Computed values

Crystal	Space group	System	Theory	Result	lab value
rhombohedral lanthanum aluminium oxide	R-3c, rhombohedral	(11-20)-oriented surface	DFT-r2SCAN	surface energy 1.51 J/m2	-
ZnGeSbAs	Cc, monoclinic	-	r²SCAN+rVV10	density 5.55 g/cm³; energy above competing phases 22 meV/atom; cohesive energy 3.01 eV/atom	-
InNb4C3	P63/mmc, hexagonal	-	DFT-r2SCAN	net magnetic moment 0.00 μB/atom	-
alpha-anhydrous magnesium sulfate	-	-	HSEsol	formation energy -2.13 eV/atom	formation enthalpy -1284.9 kJ/mol (298 K)